Relaxed structures from a DFT study of the aqueous equilibrium [Ge(C3H2O4)2(H2O)2] ⇌ [Ge(C3H2O4)2(OH)(H2O)]⁻ + H⁺; ligand, in any protonation state: malonate

They can include metastable forms and fragments. Learned potentials proposed many of the starting structures.

A dissolved species (6 C, 1 Ge, 7 H and 10 O atoms, charge -1, singlet), relaxed in B3LYP-D4 in a continuum of water:
24
pbc="F F F"
Ge 0.087 0.598 0.853
O -0.553 0.618 -0.949
C 0.145 0.435 -2.042
O -0.397 0.434 -3.142
C 1.636 0.189 -1.908
C 2.364 1.036 -0.881
O 1.785 1.234 0.277
O 3.475 1.498 -1.119
H 1.754 -0.862 -1.59
H 2.116 0.302 -2.885
O 0.428 -3.377 0.488
C -0.068 -2.256 0.528
O 0.673 -1.2 0.76
C -1.55 -2.055 0.269
C -2.271 -1.022 1.118
O -1.663 0.106 1.385
O -3.412 -1.232 1.518
H -1.641 -1.718 -0.778
H -2.066 -3.017 0.355
O 0.525 0.898 2.582
O -0.588 2.547 0.779
H 1.427 1.246 2.648
H -1.271 2.72 0.107
H -0.934 2.878 1.627

A dissolved species (6 C, 1 Ge, 7 H and 10 O atoms, charge -1, singlet), relaxed in B3LYP-D4 in a continuum of water:
24
pbc="F F F"
Ge -1.005 -0.627 0.657
O 0.284 -1.857 0.161
C 0.913 -2.711 0.956
O 1.7 -3.516 0.487
C 0.652 -2.616 2.444
C -0.809 -2.495 2.846
O -1.57 -1.718 2.123
O -1.244 -3.094 3.824
H 1.11 -3.471 2.953
H 1.154 -1.697 2.799
O 1.04 3.57 -4.093
C 0.864 3.212 -2.94
O 1.106 4.031 -1.93
C 0.377 1.808 -2.621
C 0.066 1.466 -1.178
O -0.447 0.301 -1.008
O 0.317 2.267 -0.255
H -0.508 1.598 -3.241
H 1.153 1.104 -2.969
O -0.541 0.683 1.76
O -2.623 -0.848 -0.044
H 0.881 3.556 -1.073
H -0.176 1.431 1.232
H -2.695 -0.377 -0.89

A dissolved species (6 C, 1 Ge, 9 H and 11 O atoms, charge -1, singlet), relaxed in B3LYP-D4 in a continuum of water:
27
pbc="F F F"
Ge -0.817 -0.755 0.514
O -1.375 -1.03 2.332
C -1.886 -0.141 3.14
O -2.2 -0.431 4.292
C -2.124 1.261 2.607
C -1.034 1.857 1.733
O -0.473 1.098 0.83
O -0.715 3.038 1.854
H -2.334 1.939 3.441
H -3.029 1.204 1.977
O 2.921 0.572 -4.82
C 2.734 0.466 -3.619
O 3.738 0.572 -2.765
C 1.34 0.227 -3.063
C 1.194 -0.067 -1.585
O 0.027 -0.458 -1.233
O 2.159 0.086 -0.804
H 0.747 1.135 -3.274
H 0.865 -0.577 -3.644
O -2.463 -0.366 -0.17
O 1.097 -0.912 1.334
O -0.755 -2.551 0.191
H 3.386 0.433 -1.836
H -2.903 -1.186 -0.439
H 1.725 -0.529 0.655
H 1.338 -1.851 1.428
H -1.164 -3.035 0.925

A dissolved species (6 C, 1 Ge, 5 H and 9 O atoms, charge -1, singlet), relaxed in B3LYP-D4 in a continuum of water:
21
pbc="F F F"
Ge -0.112 0.217 -0.714
O -1.792 0.594 -0.078
C -2.675 -0.259 0.435
O -3.789 0.129 0.733
C -2.222 -1.682 0.674
C -1.468 -2.327 -0.477
O -0.591 -1.587 -1.11
O -1.659 -3.496 -0.784
H -3.081 -2.301 0.952
H -1.524 -1.655 1.531
O 1.095 -0.456 0.501
C 2.179 0.151 0.975
O 2.836 -0.377 1.853
C 2.577 1.469 0.349
C 1.452 2.472 0.152
O 1.63 3.667 0.349
O 0.295 2.013 -0.259
H 3.384 1.925 0.931
H 2.969 1.237 -0.659
O 0.32 0.528 -2.404
H 0.176 -0.262 -2.951

A dissolved species with 12 outer waters (6 C, 1 Ge, 31 H and 22 O atoms, charge -1, singlet), relaxed in B3LYP-D4 in a continuum of water:
60
pbc="F F F"
Ge 0.54 0.59 1.077
O 0.09 0.709 -0.792
C 0.882 0.621 -1.809
O 0.456 0.832 -2.954
C 2.323 0.221 -1.588
C 3.014 0.863 -0.401
O 2.326 1.111 0.675
O 4.217 1.125 -0.456
H 2.325 -0.867 -1.401
H 2.907 0.406 -2.496
O 0.768 -3.355 0.301
C 0.297 -2.226 0.45
O 1.043 -1.243 0.862
C -1.156 -1.966 0.105
C -1.904 -0.93 0.916
O -1.273 0.097 1.388
O -3.123 -1.052 1.098
H -1.169 -1.608 -0.94
H -1.709 -2.911 0.123
O 0.878 0.608 2.864
O -0.056 2.444 1.096
H 1.838 0.467 3.079
H -0.932 2.604 0.565
H -0.188 2.786 2.029
O -0.496 -1.375 4.218
H -0.022 -0.67 3.717
H -1.371 -1.415 3.805
O -4.239 1.509 1.157
H -4.322 1.829 2.068
H -3.888 0.593 1.242
O 3.458 0.149 3.557
H 3.625 0.344 4.491
H 4.123 0.686 3.056
O -4.599 -2.134 -1.067
H -4.12 -1.842 -0.266
H -4.084 -1.739 -1.804
O 5.283 1.57 2.064
H 4.919 1.48 1.15
H 5.233 2.518 2.259
O -3.072 -1.022 -3.145
H -3.584 -1.003 -3.968
H -2.812 -0.082 -2.982
O -2.184 1.553 -2.683
H -1.229 1.356 -2.85
H -2.457 2.144 -3.402
O -0.252 2.918 3.701
H 0.235 2.057 3.677
H 0.383 3.564 4.048
O -2.229 2.833 -0.192
H -2.205 2.394 -1.075
H -2.958 2.379 0.301
O 1.132 -1.096 -4.838
H 0.983 -0.309 -4.269
H 0.843 -0.823 -5.722
O -0.802 -2.674 -3.486
H -0.144 -2.146 -3.986
H -1.573 -2.077 -3.377
O 3.574 -3.291 0.373
H 2.591 -3.343 0.365
H 3.868 -4.163 0.07

A dissolved species with 12 outer waters (6 C, 1 Ge, 31 H and 22 O atoms, charge -1, singlet), relaxed in B3LYP-D4 in a continuum of water:
60
pbc="F F F"
Ge 0.182 -0.58 -0.134
O 1.375 -1.892 -0.611
C 2.106 -2.665 0.182
O 2.799 -3.545 -0.298
C 2.096 -2.384 1.67
C 0.745 -2.072 2.276
O -0.098 -1.379 1.58
O 0.459 -2.453 3.417
H 2.566 -3.216 2.204
H 2.721 -1.484 1.822
O 0.74 2.948 -5.692
C 0.767 2.794 -4.479
O 0.766 3.833 -3.667
C 0.824 1.404 -3.874
C 0.658 1.276 -2.377
O 0.501 0.075 -1.958
O 0.697 2.282 -1.635
H 0.083 0.768 -4.382
H 1.809 0.977 -4.131
O 0.807 0.896 0.657
O -1.521 -0.907 -0.495
H 0.766 3.498 -2.72
H 0.831 1.628 -0.005
H -1.904 -0.362 -1.245
O 0.812 5.553 -6.752
H 0.81 6.16 -5.997
H 0.783 4.659 -6.344
O -2.06 2.825 -0.72
H -2.229 2.554 0.22
H -1.096 2.768 -0.836
O -2.27 -2.037 3.772
H -2.528 -1.965 4.703
H -1.288 -2.121 3.764
O -2.624 0.692 -2.301
H -2.512 1.516 -1.755
H -3.581 0.549 -2.358
O -0.156 1.676 3.117
H 0.262 1.397 2.271
H 0.318 2.479 3.379
O -3.337 -0.577 1.619
H -2.703 -0.764 0.893
H -2.971 -1.05 2.398
O -2.115 -3.616 -0.391
H -2.801 -3.812 -1.047
H -1.948 -2.65 -0.478
O -2.619 2.075 1.851
H -1.775 2.016 2.354
H -2.93 1.138 1.8
O 3.914 0.172 -1.645
H 3.856 0.393 -0.687
H 4.751 0.562 -1.935
O -2.973 -4.29 2.198
H -2.762 -3.524 2.771
H -2.677 -4.023 1.299
O 2.225 -3.933 5
H 1.604 -3.412 4.445
H 1.776 -4.018 5.854
O 3.575 0.734 1.074
H 3.893 1.616 1.32
H 2.597 0.818 1.037
